Calculated properties

| Crystal | Space group | Theory | Density of states N(E) averaged over approximately E_F ± 0.2 eV [states/eV per atom] | Direction-averaged ω_p [eV] | ħω_p,ab [eV] | Bare c-axis plasma frequency ω_p,c [eV] | Orientationally averaged ρλ figure of merit [10⁻¹⁶ Ω m²] | in-plane ρλ product [10⁻¹⁶ Ω m²] |
|---|---|---|---|---|---|---|---|---|
| MoRuN | P4/nmm | DFT-r2SCAN | 0.659 | 5.652 | 6.390 | 3.765 | 7.526 | 5.995 |